Computed values

Ti2Al2C3 [C2/m, monoclinic] by OFR2 => volume 11.3 Å³ per atom
Gd2CN2O2 [P-3m1], +0.8% biaxial strain in the (0001) plane by SevenNet-l3i5 (machine-learned potential) => volume 15.0 Å³ per atom
PtAlO4 [I41md] by DFT-PBEsol => volume 9.8 Å³ per atom
BaAgIn6 [P4/mmm, tetragonal] by PET-OMAD-S (machine-learned potential) => volume 27.0 Å³ per atom